Computed values

[r²SCAN] LiPd2Be (Fm-3m), (210) surface: specific surface energy = 1.55 J/m²
[r2SCAN+rVV10] Ni5SbSe2 (I4/mmm), (001) surface, NM calculation: specific surface energy = 0.25 J/m²
[r²SCAN] SrMg16Al12 (I-43m), (321) surface: specific surface energy = 0.82 J/m²
[r²SCAN] V6SiC4 (Cmcm), (130) surface: specific surface energy = 1.75 J/m²
[r²SCAN] Ba4AuSn11O16 (P1), (010) surface: specific surface energy = 0.34 J/m²
[r²SCAN] TiPd7Pb2 (I4/mmm), (001) surface: specific surface energy = 0.65 J/m²
[r2SCAN+rVV10] NbSe2Cl2 (P-1), (112) surface: specific surface energy = 0.23 J/m²
[r²SCAN] TiV4W (F-43m), (100) surface: specific surface energy = 2.72 J/m²
[r2SCAN+U] 12R-Rb2LiFeF6 (R-3m), (01-12) surface: specific surface energy = 0.33 J/m²
[r²SCAN] Fe2Ni5Ga (Fmmm), (111) surface: specific surface energy = 2.30 J/m²
[PBEsol] Hf5Zr2N2 (C2/m), (20-3) surface: specific surface energy = 1.76 J/m²
[r²SCAN] Ta2V3Si (P63/mmc), (10-11) surface: specific surface energy = 2.79 J/m²